First-principles data

RPBE ΔSCF on r2SCAN+rVV10 geometries run on uncovered (100) face of copper, Co atom (in C6H5CoO; bonded to 6 C, and to 4 Cu of the surface) of the adsorbed product of the step CoCp(CO)2 → Co(C5H5)(CO)* + CO*, coverage 0.99 per nm² (remark: not checked against measurements; the product may have lower forms; less sure for a transition metal in a compound) finished: core-level Co 2p3/2 binding-energy shift (relative to Co bonded to 7 C in gaseous CoCp(CO)2, after adding the adsorbate-free surface's work function) = -3.23 eV
HSE06-D3(BJ)//r2SCAN+rVV10 run on fluorinated monoclinic HfO2(-111), with 18.3 F per nm², reaction Hf* + 4 F* + 2 Zn(C2H5)2(g) → Hf vacancy + HfF2(C2H5)2(g) + 2 ZnF(C2H5)(g) at a top Hf atom (originally bonded to 6 F; already out on the surface, 6.3 Å from its lattice site), in a rebuilt form of the surface, 1.31 nm² cell (remark: r2SCAN+rVV10 missed its lab check on which materials etch; the surface has many rebuilt forms, and lower ones may exist; the surface is metastable, as it has a lower form) finished: overall reaction energy per atom removed = 4.65 eV
rev-vdW-DF2 run on NbF5 adsorbed on a silicon-terminated NbSi2(10-12) slab precovered with 16.9 niobium atoms per nm², 1.53 nm² cell (remark: this method missed its lab check on clean surfaces; the surface itself rearranges; an adsorbed state may be short-lived; it may split as it lands; the layer has a lower arrangement that the search missed; the layer is metastable) finished: adsorption energy (negative if bound) = -5.03 eV
HSE06 ΔSCF on r2SCAN geometries run on non-crystalline In-Ga oxide of metal composition In:Ga = 2:1, In atom (neighbours O at 2.09, 2.16, 2.16, 2.30 and 2.33 Å; H at 1.80 Å; nearest metal Ga at 3.06 Å; 1.8 Å from the defect) at an O vacancy holding one H (charge -1; as H on metal; the missing O was bonded to 2 In and 2 Ga; nearest metals In at 1.9 Å, Ga at 2.1 Å, In at 2.2 Å, Ga at 2.3 Å and Ga at 3.4 Å) (remark: not checked against measurements; a learned potential made the glass; it may ionize in a larger cell; metals trap two of the electrons, and in HSE06 such forms are almost never as stable as charge +1; includes a lasting rearrangement of the glass; without the cell's charged background, about 0.2 eV higher per unit of positive charge) finished: core-level In 3d binding-energy shift (relative to its element's mean in the defect-free film) = -0.51 eV
DD-r2SCAN run on monoclinic zirconia [No. 14], Pd replacing Zr (Pd_Zr), net spin 2 μB at charge +2 and 1 μB at charge +1, in a metastable form at charge +2 (remark: the same atoms are lower as another defect; such values missed their lab check) finished: effective phonon energy (charge +2, along the +2/+1 configuration coordinate) = 33 meV, relaxation energy (charge +1, from the geometry of charge +2) = 1.31 eV, Huang Rhys factor (charge +1, from the geometry of charge +2) = 32, effective phonon energy (charge +1, along the +2/+1 configuration coordinate) = 37 meV, emission width at 0 K (electron capture at charge +2) = 0.58 eV
HISS run on HfO2 [Pca21], interstitial O, net spin 0 μB at charge +2 and 1 μB at charge +1, in a metastable form at charge +2 (remark: a lower electronic state was found; one charge is never the lowest (negative U); one vibration describes it poorly; from an extrapolated curve; such barriers missed their lab check, and real ones can be far lower) finished: classical capture barrier from the configuration-coordinate curves (electron capture at charge +2) = 0.11 eV
r2SCAN run on excess Rh atom in non-crystalline Si2N2O, Fermi level at mid-gap (remark: not checked against measurements; a learned potential made the glass; no lower charge was tried) finished: most stable charge state = -1 e
r2SCAN run on amorphous Ga-Zn oxide (Ga:Zn = 2:1), O atom (bonded to 2 Ga and 1 Zn; to 2 Ga and 2 Zn without the defect; 3.10 Å from the defect) at interstitial H (charge -1; as H on metal; nearest metals Zn at 1.7 Å, Ga at 1.7 Å, Ga at 3.2 Å, Ga at 3.3 Å and Ga at 3.4 Å) (remark: not checked against measurements; a learned potential made the glass; usually not the lowest form at this charge; includes a lasting rearrangement of the glass; without the cell's charged background, about 0.2 eV higher per unit of positive charge; with the core hole its sign may differ) finished: initial-state O 1s binding-energy shift (relative to its element's mean in the defect-free film) = 0.08 eV, initial-state O 1s binding-energy shift (relative to the same atom without the defect) = -0.42 eV
r2SCAN run on non-crystalline In–Ga–Zn oxide with [In]:[Ga]:[Zn] = 1:1:4, Zn atom (neighbours O at 1.89, 1.95, 2.09 and 2.14 Å; nearest metal Zn at 2.73 Å), defect-free, quenched sample 5 (remark: not checked against measurements; a learned potential made the glass) finished: initial-state Zn 1s binding-energy shift (relative to its element's mean in the defect-free film) = 0.34 eV
dielectric-dependent r2SCAN hybrid on r2SCAN geometries run on cubic C (carbon) [No. 227], C-site Ge impurity at the Frank partial bounding an extrinsic stacking fault, Burgers vector 1/3⟨111⟩, line along ⟨110⟩, fault plane (111), core structure: 5/7 ring, with every atom fourfold, one defect per 10.1 Å of line (remark: the same calculation in r2SCAN missed its lab check in Si) finished: binding energy to the dislocation (positive if they attract, charge 0) = 4.04 eV
HSE06 run on AlN (aluminum nitride), Y–Mg defect pair (Y_Al–Mg_Al), charge +1, spin 1, about C1 symmetry finished: net spin on all the Al atoms = -0.01 electrons, net spin on all the Mg atoms = 0.03 electrons, net spin on all the N atoms = 1.92 electrons, net spin on all the Y atoms = 0.06 electrons
r2SCAN ΔSCF run on rutile germanium dioxide, Ir replacing Ge (Ir_Ge), charge -1, atom: Ge with 6 O at 1.84 to 1.93 Å, 2.9 Å from the defect (remark: such values missed their lab check) finished: core-level Ge 2p binding-energy shift (relative to the perfect crystal) = -0.63 eV, initial-state part of the Ge 2p shift (relative to the perfect crystal) = -0.57 eV, final-state (screening) part of the Ge 2p shift (relative to the perfect crystal) = -0.06 eV